AgB3O5 (Pna2_1) was studied in r2SCAN, where its density equals 4.39 g/cc, its formation energy with respect to competing phases equals 7 meV atom⁻¹ and its cohesive energy equals 6.14 eV per atom. Within r2SCAN, Zr2Co3Ni4 (Fmmm) is found to have a density of 8.55 g/cc, a formation energy with respect to competing phases of 14 meV atom⁻¹, a cohesive energy of 5.23 eV per atom and a density of states at the Fermi level of 0.61 per eV per atom. SnW12Mo11O48 (Cmmm) was studied in r2SCAN+U, where its density equals 8.12 g/cc and its formation energy with respect to competing phases equals 2 meV atom⁻¹. Within r2SCAN, Sr3AlO4F (I4/mcm) is found to have a density of 4.87 g/cc, a formation energy with respect to competing phases of -20 meV atom⁻¹ and a cohesive energy of 5.70 eV per atom. Within r2SCAN+rVV10, Ba3HgIn (Cmcm) is found to have a density of 5.75 g/cc, a formation energy with respect to competing phases of 18 meV atom⁻¹, a cohesive energy of 2.50 eV per atom and a density of states at the Fermi level of 0.64 per eV per atom. Ba4RuO6 (R-3c) was studied in r2SCAN, where its density equals 6.47 g/cc, its formation energy with respect to competing phases equals 2 meV atom⁻¹ and its cohesive energy equals 5.33 eV per atom. Ti3Si2 (P4/mbm) was studied in r2SCAN+rVV10, where its density equals 4.41 g/cc, its formation energy with respect to competing phases equals 12 meV atom⁻¹, its cohesive energy equals 5.69 eV per atom and its density of states at the Fermi level equals 0.74 per eV per atom. Experimentally, Nb2GeC (P63/mmc) has a density of 7.7 g/cm³ (theoretical density from lattice parameters). Within r2SCAN, MAX-phase Nb2GeC is found to have a density of 7.82 g/cc, a formation energy with respect to competing phases of -7 meV atom⁻¹, a cohesive energy of 6.69 eV per atom and a density of states at the Fermi level of 0.33 per eV per atom. As measured, MoTe2 (P63/mmc) has a density of 7.7 g/cm³. Within r2SCAN+D4, orthorhombic MoTe2 (non-spin-polarized) is found to have a density of 7.40 g/cc and a density of states at the Fermi level of 0.207 per eV per atom. Within r2SCAN, MgGeF6 (R-3) is found to have a density of 3.68 g/cc, a formation energy with respect to competing phases of -120 meV atom⁻¹ and a cohesive energy of 4.50 eV per atom. Within r2SCAN+rVV10, La3In5 (Cmcm) is found to have a density of 7.07 g/cc, a formation energy with respect to competing phases of -14 meV atom⁻¹, a cohesive energy of 3.93 eV per atom and a density of states at the Fermi level of 0.62 per eV per atom. Sr7Al12ZrO24Se2 (Cm) was studied in r2SCAN, where its density equals 3.28 g/cc, its formation energy with respect to competing phases equals 83 meV atom⁻¹ and its cohesive energy equals 6.08 eV per atom. Within r2SCAN+U, Zn4Cr3V(P2O7)4 (P1) is found to have a density of 3.92 g/cc and a formation energy with respect to competing phases of 31 meV atom⁻¹. Pd2CdSi (Cmcm) was studied in r2SCAN, where its density equals 9.26 g/cc, its cohesive energy equals 3.99 eV per atom and its density of states at the Fermi level equals 0.213 per eV per atom. TlLaTe4 (P4/nbm) was studied in r2SCAN, where its density equals 6.59 g/cc, its formation energy with respect to competing phases equals 5 meV atom⁻¹ and its cohesive energy equals 3.43 eV per atom. Ti4MoC5 (P63/mmc) was studied in r2SCAN, where its density equals 5.71 g/cc, its formation energy with respect to competing phases equals 0 meV atom⁻¹, its cohesive energy equals 7.09 eV per atom and its density of states at the Fermi level equals 0.09 per eV per atom. Ba2Ni2CuN2 (Cmce) was studied in r2SCAN, where its density equals 5.83 g/cc, its formation energy with respect to competing phases equals 53 meV atom⁻¹, its cohesive energy equals 4.29 eV per atom and its density of states at the Fermi level equals 0.30 per eV per atom. Li3Pu2Rh4 (P-3m1) was studied in r2SCAN, where its density equals 10.61 g/cc, its formation energy with respect to competing phases equals -31 meV atom⁻¹, its cohesive energy equals 4.11 eV per atom and its density of states at the Fermi level equals 0.35 per eV per atom. In11VMo12O48 (Cmmm) was studied in r2SCAN+U, where its density equals 6.25 g/cc and its formation energy with respect to competing phases equals 14 meV atom⁻¹. Pm3Ag2 (P4/mmm) was studied in r2SCAN, where its density equals 7.87 g/cc, its formation energy with respect to competing phases equals 10 meV atom⁻¹ and its density of states at the Fermi level equals 0.88 per eV per atom. Within PBEsol, Y4Se3S2 (C2/m) is found to have a density of 4.92 g/cc, a formation energy with respect to competing phases of 37 meV atom⁻¹ and a density of states at the Fermi level of 0.35 per eV per atom. CdAl4As4S (Cm) was studied in r2SCAN, where its density equals 3.96 g/cc and its cohesive energy equals 3.58 eV per atom. Experiment gives TiFe (Pm-3m) a density of 6.5 g/cm³ (CsCl type). TiFe (Pm-3m) was studied in r2SCAN, where its density equals 6.79 g/cc, its cohesive energy equals 4.90 eV per atom and its density of states at the Fermi level equals 0.187 per eV per atom. Within r2SCAN, sulvanite Cu3NbS4 (P-43m) is found to have a density of 4.15 g/cc, a formation energy with respect to competing phases of -60 meV atom⁻¹ and a cohesive energy of 4.45 eV per atom. Within r2SCAN+rVV10, LuCrB4 (Pbam) is found to have a density of 8.00 g/cc, a formation energy with respect to competing phases of -136 meV atom⁻¹, a cohesive energy of 6.34 eV per atom and a density of states at the Fermi level of 0.03 per eV per atom. Within r2SCAN, Ba7Al10 (R-3m) is found to have a density of 3.91 g/cc, a formation energy with respect to competing phases of -8 meV atom⁻¹, a cohesive energy of 3.25 eV per atom and a density of states at the Fermi level of 0.30 per eV per atom. Within r2SCAN, CaMgS2 (P3m1) is found to have a density of 2.27 g/cc, a formation energy with respect to competing phases of 138 meV atom⁻¹ and a cohesive energy of 4.36 eV per atom. Mg2Ag6In (P4_2/mnm) was studied in r2SCAN, where its density equals 8.30 g/cc, its formation energy with respect to competing phases equals 8 meV atom⁻¹, its cohesive energy equals 2.68 eV per atom and its density of states at the Fermi level equals 0.28 per eV per atom. Within r2SCAN+D4, Zr2PSe2 (P6_3mc) is found to have a density of 5.40 g/cc, a formation energy with respect to competing phases of 10 meV atom⁻¹ and a density of states at the Fermi level of 0.31 per eV per atom. L10 FePd (P4/mmm) was studied in r2SCAN, where its density equals 9.83 g/cc, its formation energy with respect to competing phases equals 4 meV atom⁻¹, its cohesive energy equals 4.49 eV per atom and its density of states at the Fermi level equals 0.61 per eV per atom. Within r2SCAN+rVV10, Hf3Ge (P4_2/n) is found to have a density of 12.60 g/cc, a formation energy with respect to competing phases of 22 meV atom⁻¹, a cohesive energy of 6.57 eV per atom and a density of states at the Fermi level of 0.76 per eV per atom. Within r2SCAN, Sc5Al (Cmcm) is found to have a density of 3.04 g/cc, a formation energy with respect to competing phases of 35 meV atom⁻¹, a cohesive energy of 4.12 eV per atom and a density of states at the Fermi level of 1.00 per eV per atom.